Simulation summary

crystal & space group & system & functional & result \\
\hline
Al3 As2 Sb1 & No. 119 & -2% biaxial strain parallel to (001) & LDA & E$_{strain}$ 6.598 meV per atom; average of the two in-plane principal stresses (tension taken as positive) -2.232 GPa \\
MgZn3O4 & P3m1 & -2.4% biaxial strain in the (11-20) plane & PET-OMat-S (machine-learned potential) & E$_{strain}$ 7.554 meV per atom; average of the two in-plane principal stresses (tension taken as positive) -3.925 GPa \\
Br4 F2 Mg3 & No. 139 & -1.2% biaxial strain parallel to (001) & PET-MAD-S 1.6 (machine-learned potential) & E$_{strain}$ 1.490 meV per atom; average of the two in-plane principal stresses (tension taken as positive) -0.852 GPa \\
wurtzite InSb & No. 186 & shear strain of +0.75% between the [1$\bar{1}$00] and [11$\bar{2}$0] directions & PBE+D3(BJ) & E$_{strain}$ 0.089 meV per atom; τ$_{shear}$ 0.123 GPa \\